Task: estimate the r2SCAN+U+rVV10 result for KAgFeCl5 in C2/c.
Answer: n(Cl 3p) per atom summed over filled states 5.6 and chlorine 3p band centre (filled states only, valence band top at zero) -3.14 eV